Calculated properties

Task: estimate the r²SCAN result for Re_i in TiSi2 (Cmcm).
Answer: QTAIM atomic charge q(Re) -2.74 e, Re site moment, m(Re) 0 μ_B, defect relaxation volume 30.5 Å^3, shortest Re-Si interatomic distance 2.25 angstrom and shortest Re-Ti interatomic distance 2.72 angstrom

Q: What does HSE give for Ti_Hf-F_O in HfSiO4 (I4_1/amd) (charge -1, spin 1, about Cs symmetry, nucleus: Hf with 8 O at 2.10 to 2.31 Å, 3.55 Å from the atom with the most spin)?
A: The Voronoi spin population of the atom is 0.004 electrons and the integrated d spin density inside the atomic PAW sphere is 0.004 electrons.

Task: estimate the r2SCAN on HSE06 geometries result for Sc_Al-Ca_Al in AlN (charge 0, spin 1/2, about C1 symmetry, nucleus: Al with 4 N at 1.85 to 1.93 Å, 1.93 Å from the atom with the most spin).
Answer: quadrupole coupling constant C_Q(²⁷Al) 9.03 MHz and Voronoi spin population of the atom -0.002 electrons

Q: What does r²SCAN give for Na_Zn-N_O in ZnO (charge +4, C1 symmetry, local vibrational mode: the 5th highest of 5 found about its light atoms, in a phonon gap) (remark: its lab check passed, but had no case like this; further local modes may be missing)?
A: The isotopic shift in harmonic frequency on replacing the defect's ¹⁴N with ¹⁵N is -2.8 cm^-1.

Q: What does HSE06 on r2SCAN geometries give for a Zn atom (bonded to 3 O; to 4 O without the defect; 2.85 Å from the defect) at an O vacancy holding one H (charge +1; as H on metal; the missing O was bonded to 2 Ga and 1 Zn; nearest metals Ga at 1.7 Å, Zn at 2.2 Å, Ga at 2.2 Å, Zn at 2.8 Å and Ga at 3.2 Å) in amorphous In-Ga-Zn-O (In:Ga:Zn = 2:3:1) (remark: such values missed their lab check; a learned potential made the glass; includes a lasting rearrangement of the glass)?
A: The C_Q(⁶⁷Zn) is 45.5 MHz.

Q: What does r²SCAN give for diffusion of the pair of substitutional As and a vacancy on Si sites along the Σ3 (112)[1-10] symmetric tilt grain boundary in diamond-cubic Si (charge 0) (remark: not checked against measurements)?
A: The defect formation energy difference ΔE_f (segregated minus in bulk Si, negative if bound) is -0.78 eV.

Task: estimate the HSE result for C on O's site next to Zr on Hf's site in monoclinic HfO2 (P21/c) (charge +1, spin 1/2, on the O site with 3 Hf at a mean 2.08 Å, about C1 symmetry, nucleus: C with 1 O at 1.45 Å, 1 Zr at 2.14 Å and 1 Hf at 2.21 Å, part of the defect and with the most spin).
Answer: smallest-magnitude principal component of the carbon-13 HFC tensor 25.4 MHz, ¹³C hyperfine principal value A_2 (intermediate in magnitude) 33.2 MHz, largest-magnitude principal value of the ¹³C hyperfine tensor 220 MHz and core-polarization correction to the ¹³C Fermi-contact hyperfine coupling -72.2 MHz

Q: What does r²SCAN give for near-interfacial V_O defect with one N atom added, a-Al2O3 on a-InGaZnO4 (a-InGaZnO4 side of interface 1, d = 6.4 Å) (remark: one site in one model; shallow levels aren't counted; the passivant doesn't stay bonded at the defect; the defect moves or rebonds away from this site; includes a wider rearrangement of the stack; a more oxidized form may be more stable; its depth differs with its charge)?
A: The energetically favored charge state with the Fermi level at the top of the valence band of amorphous InGaZnO4 is 5 e.

Task: estimate the PBEsol on r2SCAN+rVV10 geometries result for a ferroelectric Pca2_1 HfO2(001) film sandwiched between V(110) electrodes under short-circuit conditions (8 cation layers thick, bcc V strained to match the film, single domain with abrupt interfaces, polarization relative to cubic fluorite) (remark: the same calculation in r2SCAN+rVV10 missed its lab check; includes any change in the interface's bonding).
Answer: change in electron Schottky barrier height on polarization reversal (P away from minus toward the electrode) 0.22 eV

Task: estimate the HSEsol result for Vac_Si-Vac_O in quartz (SiO2) (P3_221) (global-minimum configuration found for each charge state) (remark: not checked against measurements).
Answer: acceptor ionization energy (0/1-) 3.94 eV

Task: estimate the GGA-PBEsol result for the band of the rock of NH2 bonded to Hf and Si (mixed with the twist of NH2 bonded to Hf and Si; one mode per cell) at the reacting site after the step N-H* + HfI4 → N-HfI3* + HI on β-Si3N4(0001) with 6.0 NH2 and 6.0 NH per nm² (1.5 nm² cell) (remark: such values missed their lab check in r2SCAN+rVV10; the product may have lower forms; less sure, as it couples to atoms that were held).
Answer: vibrational frequency in the harmonic approximation 682 cm^-1

Task: estimate the rev-vdW-DF2 result for (CH3)2NNH2* → N(CH3)2* + NH2* on Rh(111) precovered with 6.0 Cl atoms/nm² (slab area 1.01 × 10⁻¹⁴ cm² per cell) (remark: this method missed its lab check on clean surfaces' barriers; the layer rearranges into a higher form than its reference, and a lower one may exist; any barrier to entering the layer is left out).
Answer: E_TS relative to the gas-phase reactant -0.75 eV

Q: What does TASK on r2SCAN geometries give for ZnO (P63mc) with Sr on 1.39% of the Zn sites (5.9×10²⁰ cm⁻³) (periodic array of neutral dopants, at the undoped r2SCAN lattice, no spin-orbit coupling) (remark: not checked against measurements)?
A: The conduction band velocity normalized to the undoped band's at the level one electron per dopant would reach (corrected for the dopant array's band folding) is 1, the unfolded CB spectral weight at E_F assuming 1 e⁻ per dopant is 97 %, the Sr-projected weight of the conduction band at the E_F expected for one electron per dopant is 0.2 % and the projected weight of the undoped conduction band on the atom to be replaced, at the level one electron per dopant would reach is 0.7 %.

Task: estimate the r²SCAN result for C_Y in rhombohedral YOF.
Answer: QTAIM charge of the C atom with the defect in the -4 charge state -0.51 e and QTAIM charge of the C atom with the defect in the -5 charge state -1.15 e

Q: What does r²SCAN give for H_i-Ge_C in C (Fd-3m) (M_tot = 1 μ_B at q = 0, M_tot = 0 μ_B at q = -1, metastable state at q = 0) (remark: the pair isn't bound at some charges; such values missed their lab check)?
A: The full width at half maximum of the emission band at 0 K for electron capture at charge 0 is 0.25 eV and the luminescence band width at 0 K for capture of a hole by the defect with charge -1 is 0.23 eV.

Task: estimate the GGA-PBEsol result for the tetragonal (P42/nmc) phase of Hf0.25Zr0.75O2 doped with Ga on 12.5% of cation sites, with 3.12% of the O sites vacant for charge compensation (zero pressure, one Zr21Hf7Ga4O62 SQS) (remark: the same calculation in r2SCAN+rVV10 missed its lab check; the tetragonal cell is distorted, and is tetragonal only on average).
Answer: mean static k value at fixed strain 27.9, lowest principal low-frequency permittivity at constant strain, electronic plus ionic 25.0, intermediate principal component of the static permittivity tensor (clamped) 28.3 and largest principal static dielectric constant at fixed strain 30.4

Task: estimate the r2SCAN ΔSCF on HSE06 geometries result for an O atom (bonded to 3 Al at 1.74 to 1.90 Å; 2.6 Å from the defect's centre; 4.7 Å into the amorphous Al2O3 from the other interface) at an O vacancy (charge +2; 5.4 Å into the amorphous Al2O3 from the interface) in a stack of a-Al2O3/(-201) β-Ga2O3 heterostructure (remark: atoms' shifts narrowly missed their lab check; one small model of the interface; the glass has partly ordered; includes a wider rearrangement of the stack; atoms move off their sites).
Answer: O 1s core-level shift (CLS) referenced to the same atom in the defect-free cell 0.68 eV

Task: estimate the rev-vdW-DF2 result for CH3I adsorbed on the (110) facet of tetragonal-phase MoSi2 terminated by molybdenum and silicon.
Answer: smallest bond length between I of the adsorbate and Mo of the surface 2.83 angstrom, d_C–H of the adsorbed species 1.09 angstrom and d_C–I of the adsorbed species 2.18 angstrom

Task: estimate the r2SCAN on HSE06 geometries result for F_i-Al_Ga in GaN (charge 0, spin 1/2, about Cs symmetry, nucleus: Ga with 4 N at 1.94 to 1.95 Å, 1.94 Å from the atom with the most spin, mean of 2 alike) (remark: this charge is never the stable one; the isotropic part lacks core polarization; in a test radical the isotropic part was over 25% off the all-electron value).
Answer: gallium-69 contact hyperfine constant -63.5 MHz and dipolar hyperfine coupling T(⁶⁹Ga) (A∥ = A_iso + 2T) -1.81 MHz

Task: estimate the r2SCAN molecular dynamics result for the recoil ejection of MoH from the surface of clean Mo(110) + 7.2 H/nm² (whole MoH group kicked away from the surface along its normal, ligands shared with neighbours included, 10 Mo-Mo, 1 Mo-H and 2 H-Mo surface bonds, Mo 1.11 Å below the topmost atom, 0.84 nm² slab cell at 0 K, single trajectory, 8.089 eV recoil).
Answer: trajectory angle to the surface normal upon detachment of the molybdenum 2 °, in-plane E_k of the Mo recoil as it escapes the surface 0.00 eV, total kinetic energy of the slab atoms at the moment the Mo comes clear 0.30 eV and max atomic displacement (slab atoms, at the time of Mo escape) 0.34 angstrom

Task: estimate the r2SCAN on r2SCAN+rVV10 geometries result for an O atom (in CH4InO; bonded to H and In; accepting an H bond from O) of the adsorbed product of the step O-InMe2* + H2O → O-InMe(OH)* + CH4 (earlier: InMe3 binds at O-H and loses Me as CH4) on hydroxylated cubic bixbyite In2O3(111) (3.4 bridging OH/nm²) (surface coverage 0.56 nm⁻²) (remark: the product may have lower forms).
Answer: O Bader charge (ground state) -1.31 e, final-state partial charge on O from Bader analysis, including the charge of the core hole -0.79 e and Bader electrons gained by the adsorbate upon core-hole creation (overestimates the charge transfer) 0.19

Task: estimate the ωB97M-V/SMD//B3LYP-D4 result for the intermediate in the aqueous cleavage of the Si-Si bond of Si(OH)3-SiH2BH3⁻ (a cluster model of boron-doped silicon) by water (3 further explicit waters, in pure water, associative path; at this point: adduct).
Answer: Wiberg bond index of the Si–Si bond to the leaving group 0.87, IAO charge on the central Si atom 1.49 e and IAO charge q(Si) of the leaving atom 0.20 e

Task: estimate the result of a mean-field microkinetic model on r2SCAN+rVV10//rev-vdW-DF2 (worse than guessing on published processes) for thermal ALD of Ru on Ru(10-15) using Ru(Me-amd)2(CO)2 and B2H6 (doses: 10 Pa for 2 s then 100 Pa for 10 s, with 5 s purges, Me-amd: N,N'-dimethylacetamidinate) (remark: this model missed its lab check; every site acts as a step edge in the model; the precursor already loosens a ligand as it lands; the model has no sink for the precursor's carbon, so any that stays limits growth; saturation is unsure, as dense layers rebuild the surface; no growth of Ru, with solid BN favoured; that may be false, as this functional puts deposition too far uphill).
Answer: net Ru deposition per ALD cycle at 100 °C 0.0082 atoms/nm²

Q: What does r²SCAN give for vacancy-mediated Mo diffusion in Ti3SiC2 (P6_3/mmc) (on the Si sublattice, in a pair with one Si vacancy) (remark: not checked against measurements; activation energies built on it missed their lab check)?
A: The barrier to migration parallel to the (001) plane is 1.07 eV and the highest saddle-point energy for solute jumps, relative to the most stable solute–vacancy pair is 1.07 eV.